Calculated properties

Formula & System & Method & Remark & Result \\
\hline
OH-terminated α-cristobalite SiO$_{2}$(101), 4.9 single SiOH/nm² & reaction O-Sb(OEt)2* + Se(SiMe3)2 → O-Sb(OEt)(Se(SiMe3))* + SiMe3(OEt) (ligand swap with a co-reactant; following O-H* + Sb(OEt)3 → O-Sb(OEt)2* + EtOH; the grafted Sb is bonded to one O of the surface), in-plane supercell area 1.63 nm² & ωB97M-V//r2SCAN+rVV10 & not checked against measurements; includes a rearrangement after desorption & E$_{des}$ (product) -0.15 eV \\
gaseous FeF(CO)4 & name: tetracarbonylfluoroiron & binary-encounter-Bethe (BEB) theory on Hartree-Fock orbitals with an ωB97M-V threshold & not checked against measurements; its ionization threshold is unsure & Maxwell-averaged electron ionisation rate coefficient ⟨σv⟩ at T$_{e}$ = 2 eV 2.3e-16 m³/s; Maxwell-averaged electron ionisation rate coefficient ⟨σv⟩ at T$_{e}$ = 3 eV 1.5e-15 m³/s; Maxwell-averaged electron ionisation rate coefficient ⟨σv⟩ at T$_{e}$ = 5 eV 9.9e-15 m³/s \\
hydrogenated amorphous silicon carbonitride (SiCN:H) with 21% H (modelled as Si46N32C26H28) & reaction Si-H + HBr → Si-Br + H2 of one molecule with one Si-H bond, at one 1.49 Å bond picked for a low transition state, with the attacked Si bonded to H at 1.49, N at 1.81, C at 1.94 and C at 2.13 Å, and the leaving H to 1 Si, in the product & r2SCAN+rVV10 & the glass is a bond-switching model & net Bader charge of the silicon atom under attack 2.59 e; Bader effective charge of the Br atom originating from the molecule -0.68 e \\
one O atom on free-standing monolayer h-BN with a four-atom hole (one N and its three neighbours) whose 6 rim atoms are replaced by O & permeation TS & HSE06-D3(BJ) on r2SCAN+rVV10 geometries & the top is that of leaving the landing site, not of the opening itself; changing places with one of the sheet's atoms may be far easier & total magnetic moment 2 Bohr magnetons; computed gap between the highest occupied and lowest unoccupied states at Γ for a sheet supercell of 68 atoms 3.75 eV \\